Relaxed structures from a DFT study of these cases:
- C on Si's site with added F near the interface of SiO2 on the polar faces of 4H-SiC
- C on Si's site near the interface of SiO2 on the polar faces of 4H-SiC

They can include metastable forms and reference structures, such as a clean host or a free molecule. Learned potentials proposed many of the starting structures, and made any amorphous part.

A periodic cell (C92FH8O63Si119, charge +1), relaxed in r2SCAN:
283
Lattice="11.0972 0 0 -0.4268 11.089 0 -0.8096 0.6209 25.9901" pbc="T T T"
C 4.059 4.631 0.495
C 4.927 1.629 0.634
C 3.173 7.622 0.628
C 7.955 1.037 0.723
C 1.88 2.377 0.745
C 0.968 5.296 0.715
C 6.157 6.859 0.693
C 8.274 9.022 0.694
C 2.313 10.555 0.744
C 10.845 0.107 0.752
C 10.007 3.047 0.773
C 7.028 3.885 0.768
C 9.179 6.061 0.805
C 0.179 8.284 0.792
C 5.299 9.811 0.772
Si 3.621 2.894 1.216
Si 2.75 5.849 1.154
Si 6.589 2.17 1.333
Si 5.734 5.126 1.281
Si 7.85 7.316 1.34
Si 4.876 8.081 1.323
Si 1.892 8.814 1.328
Si 7.029 10.317 1.252
Si 4.028 11.038 1.345
Si 1.454 0.656 1.361
Si 0.599 3.574 1.367
Si 8.732 4.312 1.376
Si -0.23 6.58 1.42
Si 9.979 9.495 1.363
Si 9.627 1.36 1.479
C 2.741 5.837 3.115
C 1.459 0.663 3.247
C 6.585 2.146 3.224
C 3.61 2.893 3.15
C 5.72 5.106 3.185
C 7.868 7.313 3.226
C 4.871 8.067 3.208
C 1.896 8.8 3.221
C 9.992 9.516 3.249
C 7.026 10.307 3.179
C 4.025 11.031 3.228
C 9.592 1.383 3.318
C 0.609 3.603 3.251
C 8.727 4.35 3.254
C -0.23 6.566 3.278
Si 6.161 0.423 3.843
Si 3.174 1.174 3.838
Si 5.299 3.381 3.826
Si 2.33 4.12 3.805
Si 7.429 5.588 3.839
Si 4.439 6.335 3.806
Si 1.488 7.067 3.834
Si 6.583 8.566 3.82
Si 3.597 9.302 3.847
Si 0.2 1.89 3.905
Si 8.288 2.626 3.874
Si 10.436 4.838 3.876
Si 9.574 7.799 3.872
Si 0.609 10.022 3.864
Si 8.717 10.746 3.881
C 6.156 0.411 5.742
C 3.167 1.169 5.747
C 5.299 3.374 5.734
C 2.327 4.119 5.726
C 7.43 5.589 5.737
C 4.441 6.336 5.715
C 1.481 7.068 5.737
C 6.578 8.56 5.725
C 3.594 9.299 5.747
C 0.185 1.891 5.787
C 8.283 2.625 5.763
C 10.43 4.843 5.762
C 9.574 7.802 5.761
C 0.607 10.025 5.765
C 8.712 10.75 5.769
Si 5.715 5.104 6.342
Si 7.853 7.322 6.343
Si 4.87 8.06 6.349
Si 1.466 0.664 6.389
Si 9.565 1.39 6.375
Si 6.571 2.131 6.363
Si 3.597 2.887 6.37
Si 0.623 3.621 6.37
Si 8.715 4.354 6.356
Si 2.749 5.837 6.364
Si -0.228 6.573 6.355
Si 1.893 8.794 6.372
Si 9.997 9.527 6.385
Si 7.002 10.273 6.377
Si 4.019 11.023 6.368
C 8.716 4.349 8.248
C 5.711 5.107 8.233
C -0.224 6.576 8.242
C 7.849 7.327 8.227
C 4.869 8.059 8.25
C 1.458 0.666 8.288
C 9.558 1.385 8.261
C 6.564 2.121 8.256
C 3.594 2.883 8.277
C 0.623 3.62 8.263
C 2.744 5.836 8.268
C 1.888 8.795 8.269
C 9.993 9.531 8.279
C 6.997 10.275 8.274
C 4.011 11.022 8.268
Si 6.973 3.854 8.823
Si 9.149 6.108 8.803
Si 7.854 0.908 8.909
Si 4.861 1.649 8.923
Si 1.893 2.394 8.918
Si 10.018 3.097 8.852
Si 4.018 4.605 8.904
Si 1.044 5.338 8.9
Si 6.149 6.828 8.866
Si 3.168 7.562 8.896
Si 0.181 8.298 8.89
Si 8.277 9.041 8.889
Si 5.284 9.787 8.887
Si 2.311 10.52 8.902
Si -0.683 11.26 8.905
C 10.029 3.07 10.743
C 6.967 3.851 10.681
C 9.162 6.099 10.666
C 7.848 0.905 10.834
C 1.889 2.401 10.832
C 4.027 4.609 10.82
C 1.051 5.327 10.817
C 6.15 6.833 10.773
C 3.169 7.569 10.804
C 0.169 8.287 10.789
C 8.265 9.037 10.799
C 5.268 9.797 10.78
C 2.298 10.524 10.798
C -0.694 11.261 10.807
C 4.856 1.655 10.858
Si 8.702 4.354 11.091
Si 1.445 0.67 11.414
Si 6.58 2.164 11.436
Si 5.756 5.099 11.378
Si -0.252 6.543 11.382
Si 7.863 7.295 11.362
Si 4.877 8.085 11.409
Si 1.873 8.8 11.411
Si 9.983 9.529 11.397
Si 6.959 10.258 11.421
Si 9.55 1.385 11.48
Si 3.583 2.904 11.498
Si 0.594 3.609 11.467
Si 2.763 5.849 11.452
Si 3.989 11.007 11.466
C 8.785 4.27 12.823
C 8.148 7.014 13.209
C 1.439 0.673 13.274
C 5.817 5.102 13.261
C -0.25 6.478 13.277
C 4.934 8.172 13.311
C 1.834 8.803 13.291
C 9.971 9.534 13.274
C 6.849 10.204 13.315
C 6.591 2.202 13.359
C 0.562 3.599 13.427
C 2.82 5.886 13.361
C 3.967 11.008 13.397
C 9.52 1.359 13.492
C 3.566 2.932 13.47
Si 8.33 2.822 13.907
Si 10.212 4.76 13.866
Si 7.615 5.368 13.857
Si 4.613 6.386 13.936
Si 1.447 7.075 13.91
Si 9.684 7.794 13.88
Si 0.576 10.052 13.904
Si 6.093 0.495 13.968
Si 3.119 1.163 13.977
Si 0.184 1.841 14.027
Si 5.324 3.436 13.969
C 6.054 9.027 13.985
Si 3.492 9.254 14.031
Si 8.602 10.628 13.997
Si 2.253 4.213 14.061
C 8.707 4.357 15.148
O 6.063 8.994 15.197
H 1.271 7.13 15.353
O 9.839 7.894 15.494
O 0.619 10.223 15.549
O 6.027 0.614 15.568
O 2.928 1.024 15.606
O 5.531 3.672 15.586
O 4.848 6.22 15.553
O 3.284 8.95 15.636
O 8.574 10.219 15.597
O 0.409 1.659 15.682
O 1.99 4.514 15.667
H 8.66 4.416 16.233
Si 1.511 0.543 16.259
F 7.585 7.768 16.42
Si 8.798 8.795 16.353
Si 5.214 4.959 16.529
Si 6.242 0.826 17.146
H 10.433 1.836 17.149
Si 2.418 5.162 17.11
O 2.496 6.777 17.097
Si 3.133 8.274 17.129
O 7.466 1.864 17.324
O 3.9 4.592 17.39
O 6.305 5.298 17.659
O 4.904 1.491 17.784
O 4.614 8.237 17.769
O 6.152 10.464 17.784
O 9.212 8.989 17.878
O 1.217 11.495 17.852
O 10.016 1.54 17.969
O 2.132 9.121 18.079
O 1.519 4.61 18.33
Si 8.621 2.189 18.416
O 8.763 3.809 18.552
Si 5.678 9.137 18.59
O 9.026 6.51 18.764
Si 8.547 8.038 19.031
O 6.938 8.216 19.002
Si 1.514 10.326 18.975
Si 4.569 2.256 19.181
O 3.001 2.629 19.285
Si 5.907 5.083 19.26
O 5.487 3.538 19.436
Si 8.734 5.108 19.529
Si 1.892 3.732 19.663
H 4.866 6.007 19.701
O 0.126 10.02 19.728
O 8.167 1.467 19.793
O 4.953 9.636 19.931
O 7.246 5.276 20.146
O 0.533 3.03 20.197
O 2.571 10.681 20.166
O 4.988 1.219 20.338
O 9.117 8.572 20.429
O 9.811 4.892 20.702
Si 4.12 10.793 20.666
O 2.446 4.688 20.876
Si -0.945 9.72 20.904
Si 8.689 1.183 21.296
Si -0.496 3.619 21.319
O 9.291 11.019 21.334
O 9.538 2.494 21.74
O 1.053 6.723 21.764
O 7.375 0.942 22.229
Si 1.665 5.275 22.18
O -0.165 9.083 22.171
O 4.568 10.651 22.216
O 0.442 4.227 22.514
Si 0.208 7.65 22.79
Si 5.643 11.526 23.073
O 9.966 6.813 23.206
O 2.554 5.538 23.504
O 5.219 1.568 23.82
O 8.828 4.462 24.087
O 1.15 7.878 24.092
O 4.103 3.698 24.213
O 9.758 2.031 24.311
O 5.096 5.984 24.312
O 3.943 8.179 24.268
O 6.681 8.246 24.27
O 2.379 10.103 24.322
O 8.714 10.368 24.326
O 6.169 10.661 24.321
O -0.003 11.244 24.323
O 2.622 1.575 24.354
Si 9.585 5.879 24.462
Si 3.689 5.178 24.6
Si 4.073 2.201 24.736
Si 5.328 7.51 24.814
Si 2.449 8.554 24.771
Si 7.321 9.666 24.83
Si 1.498 11.313 24.888
Si 9.63 11.625 24.876
Si 8.791 3.124 25.033
O 7.436 2.144 25.316
O -0.102 5.649 25.28
O 8.543 6.763 25.348
H 0.988 3.01 25.64
H 6.251 4.494 25.663
H -0.651 8.859 25.686
H 4.456 10.44 25.669

A periodic cell (C92FH8O63Si119, net moment 1 μB), relaxed in r2SCAN:
283
Lattice="11.0972 0 0 -0.4268 11.089 0 -0.8096 0.6209 25.9901" pbc="T T T"
C 4.056 4.634 0.493
C 4.928 1.635 0.639
C 3.163 7.622 0.607
C 7.958 1.039 0.726
C 1.882 2.382 0.749
C 0.968 5.3 0.717
C 6.153 6.862 0.685
C 8.272 9.026 0.689
C 2.313 10.56 0.746
C 10.847 0.111 0.751
C 10.011 3.05 0.774
C 7.031 3.889 0.765
C 9.181 6.066 0.802
C 0.178 8.288 0.79
C 5.3 9.815 0.771
Si 3.622 2.899 1.224
Si 2.75 5.852 1.159
Si 6.594 2.175 1.337
Si 5.735 5.129 1.28
Si 7.85 7.319 1.338
Si 4.872 8.083 1.316
Si 1.892 8.817 1.327
Si 7.03 10.32 1.259
Si 4.03 11.042 1.35
Si 1.455 0.661 1.367
Si 0.602 3.579 1.374
Si 8.735 4.316 1.379
Si -0.229 6.584 1.424
Si 9.979 9.499 1.364
Si 9.63 1.365 1.485
C 2.749 5.843 3.117
C 1.467 0.67 3.248
C 6.595 2.153 3.225
C 3.619 2.9 3.154
C 5.728 5.111 3.183
C 7.875 7.318 3.222
C 4.877 8.071 3.203
C 1.904 8.804 3.217
C 9.999 9.521 3.247
C 7.034 10.312 3.182
C 4.034 11.037 3.229
C 9.601 1.39 3.321
C 0.617 3.61 3.254
C 8.735 4.356 3.254
C -0.223 6.571 3.278
Si 6.171 0.432 3.85
Si 3.184 1.179 3.843
Si 5.31 3.387 3.832
Si 2.338 4.126 3.815
Si 7.438 5.594 3.846
Si 4.449 6.339 3.813
Si 1.495 7.072 3.842
Si 6.592 8.57 3.823
Si 0.209 1.897 3.913
Si 8.299 2.634 3.885
Si 10.444 4.844 3.887
Si 9.582 7.804 3.877
Si 3.606 9.307 3.85
Si 0.62 10.026 3.865
Si 8.727 10.754 3.889
C 6.173 0.424 5.744
C 3.186 1.175 5.745
C 5.316 3.381 5.735
C 2.341 4.125 5.732
C 7.445 5.596 5.74
C 4.457 6.341 5.72
C 1.492 7.074 5.741
C 6.595 8.566 5.725
C 3.61 9.306 5.745
C 0.202 1.9 5.79
C 8.3 2.636 5.77
C 10.442 4.851 5.77
C 9.588 7.809 5.76
C 0.627 10.031 5.759
C 8.73 10.762 5.773
Si 1.486 0.67 6.39
Si 9.582 1.404 6.393
Si 6.59 2.144 6.379
Si 3.616 2.893 6.377
Si 0.636 3.629 6.388
Si 8.729 4.365 6.38
Si 5.735 5.108 6.359
Si 2.764 5.846 6.374
Si -0.219 6.58 6.373
Si 7.871 7.327 6.357
Si 4.887 8.068 6.354
Si 1.911 8.799 6.379
Si 10.019 9.535 6.384
Si 7.019 10.283 6.38
Si 4.04 11.031 6.376
C 5.736 5.107 8.247
C 7.873 7.334 8.236
C 4.891 8.069 8.243
C 1.489 0.673 8.276
C 9.583 1.408 8.275
C 6.591 2.139 8.27
C 3.62 2.887 8.275
C 0.637 3.631 8.276
C 8.732 4.367 8.263
C 2.762 5.848 8.271
C -0.217 6.583 8.257
C 1.914 8.799 8.271
C 10.026 9.541 8.265
C 7.02 10.287 8.265
C 4.042 11.03 8.272
Si 7.877 0.918 8.918
Si 4.893 1.658 8.938
Si 1.918 2.401 8.914
Si 10.024 3.131 8.896
Si 7.012 3.865 8.873
Si 4.033 4.611 8.906
Si 1.057 5.354 8.913
Si 9.16 6.11 8.861
Si 6.165 6.837 8.867
Si 3.2 7.572 8.908
Si 0.206 8.302 8.899
Si 8.308 9.059 8.872
Si 5.314 9.789 8.897
Si 2.341 10.527 8.904
Si -0.651 11.271 8.896
C 7.005 3.858 10.747
C 9.151 6.124 10.736
C 6.165 6.838 10.748
C 8.316 9.072 10.748
C 7.884 0.915 10.833
C 1.924 2.406 10.812
C 10.022 3.133 10.789
C 4.03 4.612 10.806
C 1.059 5.352 10.82
C 3.216 7.577 10.819
C 0.21 8.293 10.795
C 5.317 9.791 10.791
C 2.344 10.527 10.791
C -0.647 11.278 10.78
C 4.899 1.657 10.875
Si 8.711 4.391 11.294
Si 7.859 7.362 11.347
Si 1.491 0.675 11.4
Si 9.599 1.408 11.444
Si 0.633 3.621 11.445
Si 5.747 5.107 11.368
Si -0.25 6.56 11.422
Si 1.921 8.803 11.417
Si 10.032 9.547 11.38
Si 7.021 10.26 11.417
Si 6.627 2.155 11.485
Si 3.614 2.905 11.497
Si 2.773 5.859 11.452
Si 4.934 8.077 11.453
Si 4.037 11 11.471
C 8.663 4.453 13.099
C 5.762 5.104 13.23
C 7.764 7.473 13.224
C 1.504 0.67 13.255
C 0.628 3.605 13.348
C -0.295 6.525 13.337
C 1.936 8.798 13.29
C 10.051 9.543 13.251
C 6.996 10.119 13.308
C 9.604 1.391 13.37
C 6.67 2.136 13.44
C 2.798 5.9 13.356
C 5.109 8.12 13.403
C 4.038 10.983 13.392
C 3.619 2.925 13.462
Si 7.439 5.688 13.753
Si 9.552 7.825 13.816
C 6.684 8.576 13.808
Si 10.31 4.728 13.924
Si 4.58 6.358 13.926
Si 1.429 7.098 13.906
Si 0.657 10.038 13.878
Si 8.723 10.717 13.891
Si 6.186 0.356 13.982
Si 3.186 1.149 13.957
Si 0.242 1.857 13.975
Si 8.446 2.788 13.965
Si 5.387 3.414 13.975
Si 2.286 4.206 14.026
Si 3.639 9.221 14.039
O 6.837 8.565 15.25
C 9.476 3.71 15.316
F 7.512 5.67 15.362
H 1.269 7.186 15.351
O 9.423 7.917 15.439
O 0.695 10.197 15.526
O 8.652 10.473 15.522
O 2.976 1.023 15.586
O 0.441 1.634 15.633
O 5.562 3.658 15.598
O 1.974 4.487 15.635
O 4.749 6.175 15.553
O 3.36 8.925 15.649
O 5.618 11.432 15.597
Si 8.289 8.947 15.987
Si 1.548 0.536 16.208
H 9.416 3.83 16.389
Si 5.202 4.947 16.523
H 10.36 1.715 17.09
Si 2.395 5.121 17.08
O 2.414 6.74 17.095
Si 3.077 8.226 17.105
Si 6.182 0.679 17.158
O 7.412 1.713 17.315
O 3.874 4.55 17.373
O 8.411 8.839 17.565
O 4.846 1.411 17.729
O 6.224 5.324 17.711
O 4.524 8.115 17.804
O 1.23 11.511 17.809
O 6.01 10.348 17.912
O 9.981 1.499 17.954
O 2.107 9.117 18.055
O 1.495 4.561 18.306
Si 8.561 2.108 18.381
O 8.658 3.732 18.515
O 8.864 6.439 18.681
Si 5.51 9.014 18.698
Si 8.271 7.934 18.893
Si 1.469 10.331 18.922
Si 4.531 2.182 19.125
O 6.682 8.012 19.186
O 2.972 2.577 19.266
Si 5.833 5.013 19.288
O 5.471 3.444 19.383
Si 8.643 5.038 19.478
Si 1.866 3.684 19.634
O 0.039 10.024 19.592
O 8.118 1.412 19.773
H 4.768 5.867 19.803
O 4.742 9.504 20.015
O 9.033 8.606 20.133
O 0.506 2.983 20.171
O 7.185 5.183 20.169
O 2.451 10.687 20.183
O 4.951 1.133 20.275
O 9.769 4.843 20.617
Si 10.063 9.678 20.746
Si 4.004 10.758 20.687
O 2.418 4.627 20.864
Si 8.647 1.139 21.268
Si -0.539 3.584 21.27
O 9.225 10.954 21.287
O 9.508 2.447 21.707
O 1.043 6.681 21.73
O -0.268 8.99 22
O 7.334 0.914 22.21
Si 1.635 5.229 22.158
O 4.482 10.678 22.235
O 0.386 4.205 22.473
Si 0.182 7.63 22.72
Si 5.604 11.518 23.067
O 9.96 6.789 23.187
O 2.512 5.497 23.496
O 5.219 1.573 23.838
O 1.134 7.936 24.004
O 8.83 4.46 24.092
O 4.104 3.701 24.215
O 9.768 2.035 24.307
O 5.067 5.99 24.296
O 3.929 8.182 24.253
O 6.674 8.242 24.268
O 2.386 10.121 24.325
O 8.698 10.381 24.321
O 6.144 10.643 24.302
O -0.006 11.232 24.322
O 2.614 1.587 24.359
Si 9.589 5.877 24.461
Si 3.666 5.176 24.593
Si 4.068 2.207 24.746
Si 2.432 8.562 24.743
Si 5.314 7.512 24.806
Si 7.309 9.669 24.826
Si 1.494 11.321 24.894
Si 9.628 11.627 24.875
Si 8.798 3.122 25.036
O 7.448 2.137 25.317
O -0.093 5.67 25.274
O 8.549 6.766 25.343
H 0.991 3.016 25.644
H 6.254 4.498 25.66
H -0.652 8.86 25.685
H 4.458 10.448 25.669

A periodic cell (C92FH8O63Si119, charge -1), relaxed in r2SCAN:
283
Lattice="11.0972 0 0 -0.4268 11.089 0 -0.8096 0.6209 25.9901" pbc="T T T"
C 4.049 4.641 0.49
C 4.924 1.64 0.637
C 3.156 7.629 0.607
C 7.951 1.046 0.727
C 1.876 2.389 0.748
C 0.961 5.306 0.717
C 6.147 6.868 0.685
C 8.267 9.031 0.692
C 2.308 10.567 0.746
C 10.841 0.117 0.751
C 10.004 3.056 0.774
C 7.024 3.896 0.765
C 9.174 6.072 0.801
C 0.172 8.294 0.79
C 5.293 9.821 0.771
Si 3.616 2.905 1.224
Si 2.743 5.858 1.161
Si 6.588 2.182 1.34
Si 5.728 5.135 1.282
Si 7.844 7.325 1.341
Si 4.865 8.09 1.318
Si 1.885 8.823 1.33
Si 7.024 10.326 1.262
Si 1.449 0.668 1.369
Si 0.596 3.584 1.376
Si 8.729 4.323 1.381
Si -0.235 6.59 1.425
Si 9.973 9.505 1.368
Si 4.024 11.049 1.352
Si 9.624 1.371 1.487
C 2.742 5.85 3.116
C 1.459 0.677 3.247
C 6.588 2.16 3.225
C 3.612 2.907 3.151
C 5.721 5.118 3.181
C 7.868 7.324 3.221
C 4.869 8.078 3.202
C 1.897 8.811 3.216
C 9.992 9.529 3.247
C 7.027 10.32 3.181
C 4.027 11.044 3.228
C 9.594 1.397 3.32
C 0.61 3.617 3.253
C 8.728 4.363 3.253
C -0.23 6.578 3.277
Si 3.177 1.187 3.847
Si 5.303 3.394 3.836
Si 2.331 4.133 3.818
Si 7.431 5.6 3.849
Si 4.442 6.346 3.816
Si 1.488 7.08 3.846
Si 6.585 8.577 3.827
Si 6.163 0.439 3.854
Si 0.202 1.904 3.917
Si 8.291 2.641 3.889
Si 10.437 4.851 3.89
Si 9.574 7.811 3.88
Si 3.599 9.314 3.854
Si 0.613 10.034 3.869
Si 8.72 10.761 3.893
C 6.164 0.431 5.744
C 3.178 1.183 5.743
C 5.307 3.389 5.733
C 2.333 4.133 5.73
C 7.437 5.603 5.739
C 4.45 6.348 5.718
C 1.484 7.083 5.74
C 6.587 8.573 5.723
C 3.602 9.314 5.744
C 0.194 1.907 5.789
C 8.292 2.643 5.768
C 10.435 4.858 5.768
C 9.579 7.817 5.758
C 0.619 10.039 5.758
C 8.722 10.769 5.771
Si 1.478 0.677 6.396
Si 9.575 1.411 6.399
Si 6.581 2.152 6.384
Si 3.607 2.901 6.382
Si 0.628 3.637 6.394
Si 8.721 4.372 6.385
Si 5.727 5.115 6.363
Si 2.756 5.854 6.378
Si -0.227 6.588 6.378
Si 7.863 7.334 6.361
Si 4.879 8.076 6.358
Si 1.903 8.809 6.386
Si 10.01 9.543 6.39
Si 7.01 10.29 6.384
Si 4.03 11.038 6.384
C 5.727 5.114 8.245
C 7.864 7.341 8.234
C 4.882 8.077 8.242
C 1.479 0.681 8.273
C 9.575 1.414 8.273
C 6.581 2.146 8.266
C 3.611 2.895 8.272
C 0.63 3.638 8.274
C 8.724 4.374 8.261
C 2.755 5.857 8.268
C -0.226 6.593 8.253
C 1.905 8.811 8.273
C 10.016 9.549 8.264
C 7.01 10.294 8.263
C 4.029 11.037 8.274
Si 7.867 0.926 8.922
Si 4.883 1.666 8.944
Si 1.909 2.405 8.923
Si 10.016 3.137 8.905
Si 7.004 3.872 8.877
Si 4.024 4.619 8.911
Si 1.049 5.364 8.916
Si 9.152 6.117 8.865
Si 6.157 6.844 8.871
Si 3.19 7.582 8.914
Si 0.197 8.312 8.906
Si 8.3 9.067 8.878
Si 5.303 9.797 8.902
Si 2.326 10.54 8.922
Si -0.657 11.28 8.906
C 6.997 3.864 10.743
C 9.143 6.131 10.733
C 6.156 6.845 10.747
C 8.307 9.078 10.749
C 7.871 0.92 10.822
C 1.916 2.41 10.807
C 10.016 3.138 10.787
C 4.022 4.621 10.805
C 1.052 5.367 10.808
C 3.206 7.59 10.818
C 0.2 8.303 10.793
C 5.303 9.799 10.79
C 2.321 10.547 10.806
C -0.654 11.285 10.778
C 4.887 1.664 10.869
Si 8.706 4.395 11.303
Si 0.635 3.629 11.447
Si 5.741 5.111 11.372
Si -0.257 6.57 11.426
Si 7.852 7.367 11.352
Si 1.909 8.819 11.427
Si 10.026 9.56 11.388
Si 7.01 10.268 11.418
Si 1.461 0.702 11.466
Si 9.592 1.407 11.453
Si 6.616 2.159 11.487
Si 3.601 2.909 11.5
Si 2.763 5.871 11.454
Si 4.924 8.085 11.456
Si 4.02 11.009 11.477
C 8.659 4.454 13.099
C 5.759 5.108 13.231
C 7.756 7.474 13.227
C 1.44 0.729 13.317
C 9.551 1.369 13.332
C 0.656 3.659 13.303
C -0.305 6.545 13.328
C 1.921 8.815 13.293
C 10.041 9.553 13.254
C 6.98 10.118 13.305
C 6.644 2.14 13.425
C 2.798 5.92 13.355
C 5.101 8.125 13.405
C 4.019 10.992 13.39
C 3.61 2.933 13.456
Si 7.445 5.678 13.756
Si 9.549 7.837 13.81
C 6.672 8.58 13.804
Si 10.319 4.723 13.924
Si 4.576 6.363 13.924
Si 1.414 7.113 13.901
Si 0.644 10.084 13.888
Si 8.708 10.728 13.871
Si 6.168 0.365 13.969
Si 3.138 1.159 13.956
Si 8.446 2.777 13.971
Si 5.373 3.41 13.963
Si 2.28 4.216 13.997
Si 3.625 9.231 14.037
Si 0.025 2.071 14.213
C 9.779 3.402 15.177
H 1.26 7.185 15.349
O 6.83 8.57 15.251
F 7.527 5.644 15.363
O 9.416 7.923 15.435
O 0.733 10.152 15.547
O 8.642 10.484 15.511
O 3.022 0.998 15.597
O 5.555 3.647 15.589
O 1.996 4.466 15.623
O 4.754 6.171 15.554
O 5.62 11.43 15.589
O 3.367 8.916 15.655
O 0.483 1.571 15.782
Si 8.287 8.959 15.973
Si 1.612 0.483 16.231
H 9.867 3.413 16.254
Si 5.209 4.935 16.512
Si 6.201 0.668 17.145
Si 2.408 5.096 17.063
O 2.428 6.714 17.084
Si 3.09 8.197 17.099
H 10.45 1.585 17.18
O 7.439 1.689 17.307
O 3.889 4.539 17.38
O 8.421 8.849 17.556
O 4.875 1.403 17.741
O 6.238 5.301 17.701
O 4.539 8.093 17.802
O 1.323 11.457 17.838
O 6.02 10.333 17.899
O 9.998 1.428 18.028
O 2.126 9.049 18.093
O 1.509 4.54 18.298
Si 8.584 2.093 18.369
O 8.703 3.717 18.476
O 8.893 6.436 18.655
Si 5.53 8.996 18.682
Si 8.29 7.927 18.868
Si 1.507 10.279 18.945
Si 4.553 2.168 19.132
O 6.702 7.99 19.167
O 2.997 2.57 19.282
Si 5.86 4.995 19.276
O 5.491 3.43 19.403
Si 8.676 5.024 19.433
Si 1.885 3.677 19.627
O 0.065 10 19.606
O 8.093 1.448 19.779
H 4.806 5.855 19.807
O 4.787 9.489 20.015
O 7.224 5.163 20.14
O 9.043 8.594 20.121
O 0.534 2.966 20.177
O 2.476 10.626 20.222
O 4.955 1.115 20.288
O 9.798 4.833 20.583
Si 10.063 9.672 20.736
Si 4.034 10.729 20.693
O 2.421 4.637 20.857
Si 8.648 1.147 21.255
Si -0.523 3.578 21.254
O 9.218 10.954 21.259
O 9.526 2.444 21.704
O 1.041 6.689 21.73
O -0.288 8.994 22.011
Si 1.635 5.235 22.148
O 7.349 0.921 22.221
O 4.516 10.652 22.242
O 0.389 4.21 22.465
Si 0.175 7.633 22.719
Si 5.616 11.522 23.069
O 9.955 6.787 23.185
O 2.511 5.5 23.49
O 5.21 1.575 23.824
O 1.126 7.939 24.005
O 8.821 4.465 24.093
O 4.106 3.707 24.216
O 9.757 2.04 24.309
O 5.063 5.999 24.295
O 3.92 8.188 24.253
O 6.664 8.255 24.267
O 2.377 10.126 24.324
O 8.7 10.381 24.324
O 6.151 10.663 24.319
O -0.01 11.244 24.322
O 2.611 1.594 24.358
Si 9.582 5.88 24.461
Si 3.662 5.182 24.591
Si 4.067 2.212 24.743
Si 2.423 8.567 24.745
Si 5.306 7.521 24.807
Si 7.307 9.676 24.832
Si 1.489 11.329 24.895
Si 9.623 11.633 24.877
Si 8.789 3.128 25.038
O 7.436 2.148 25.317
O -0.1 5.675 25.275
O 8.542 6.772 25.341
H 0.984 3.023 25.643
H 6.247 4.503 25.66
H -0.659 8.867 25.685
H 4.452 10.455 25.669
